Simulation summary

GeSiN2O in Cm, +1.5% biaxial strain in the (001) plane, other dimensions held by DFT (r2SCAN) -> energy relative to the unstrained cell 5.035 meV/atom, mean in-plane stress, positive in tension 4.538 GPa
Al2SSe2 in Cc, under biaxial strain of -1% in the (010) plane by PET-MAD-S 1.6 (machine-learned potential) -> energy relative to the unstrained cell 1.212 meV/atom, mean in-plane stress, positive in tension -0.795 GPa
In3GaS3Se3 in R3, under biaxial strain of -2% in the (0001) plane by DFT (r2SCAN) -> energy relative to the unstrained cell 8.923 meV/atom, mean in-plane stress, positive in tension -3.174 GPa
CaO in P63/mmc, +0.75% biaxial strain in the (0001) plane by r²SCAN+D4 -> energy relative to the unstrained cell 1.334 meV/atom, mean in-plane stress, positive in tension 2.064 GPa
zinc-blende ZnS in F-43m, +1% biaxial strain in the (111) plane, other dimensions held by DFT (r2SCAN) -> energy relative to the unstrained cell 2.060 meV/atom, mean in-plane stress, positive in tension 1.816 GPa
AlB2P2As in I-4m2, under biaxial strain of +1.5% in the (100) plane by PET-OMat-S (machine-learned potential) -> energy relative to the unstrained cell 5.768 meV/atom, mean in-plane stress, positive in tension 4.009 GPa
indium sulfide (InS) in Pnnm, +1% equibiaxial strain in (001), other strain components zero by DFT (r2SCAN) -> energy relative to the unstrained cell 1.372 meV/atom, mean in-plane stress, positive in tension 0.857 GPa
barium lead oxide (BaPb3O4) in I4mm, +0.75% [100] uniaxial strain by SevenNet-0 (machine-learned potential) -> energy relative to the unstrained cell 0.309 meV/atom, uniaxial stress, positive in tension 0.621 GPa
ordered Cs1.5Rb0.5Te in P-4m2, +1.5% equibiaxial strain in (001), other strain components zero by PET-OMat-S (machine-learned potential) -> energy relative to the unstrained cell 1.931 meV/atom, mean in-plane stress, positive in tension 0.337 GPa
Ga3AlPAs3 in Pmm2, under biaxial strain of -3% in the (001) plane by DFT (r2SCAN) -> energy relative to the unstrained cell 17.21 meV/atom, mean in-plane stress, positive in tension -4.308 GPa
CdZn3Hg2S5Se in Cm, +3.6% biaxial strain in the (001) plane, other dimensions held by PET-MAD-S 1.6+D3(BJ) (machine-learned potential) -> energy relative to the unstrained cell 25.66 meV/atom, mean in-plane stress, positive in tension 4.659 GPa
zinc-blende BP, -3.6% equibiaxial strain in (111), other strain components zero by r²SCAN+D3(BJ) -> energy relative to the unstrained cell 50.11 meV/atom, mean in-plane stress, positive in tension -20.31 GPa
FeB-type TiSi in Pnma, under biaxial strain of +1% in the (001) plane by SevenNet-l3i5 (machine-learned potential) -> energy relative to the unstrained cell 2.657 meV/atom, mean in-plane stress, positive in tension 2.815 GPa
ordered In0.2Ga0.8P in R3m, -1% [0001] uniaxial strain by GFN1-xTB (tight binding) -> energy relative to the unstrained cell 0.881 meV/atom, uniaxial stress, positive in tension -1.230 GPa
ceria (CeO2) in Fm-3m, -4.5% biaxial strain in the (110) plane, other dimensions held by SevenNet-l3i5 (machine-learned potential) -> energy relative to the unstrained cell 74.77 meV/atom, mean in-plane stress, positive in tension -21.77 GPa
BeCN2 in I-4m2, ε = +2% along [001], all other strain components zero by DFT-LDA -> energy relative to the unstrained cell 5.089 meV/atom, uniaxial stress, positive in tension 9.719 GPa